First-principles data

## NiCo (space group No. 57), partner: MgO(001)
DFT (r2SCAN) results
adhesion energy per unit area on MgO(001) from r2SCAN DFT: 1.69 J/m²
r2SCAN adhesion-to-cohesion ratio on the (001) surface of MgO: 0.31
interfacial excess energy per unit area in contact with MgO(001) at the r²SCAN level: 2.10 J/m²

## V8Nb3TiB8C4 (space group No. 65), partner: MgO(001)
DFT (r2SCAN) results
adhesion energy per unit area on MgO(001) from r2SCAN DFT: 2.41 J/m²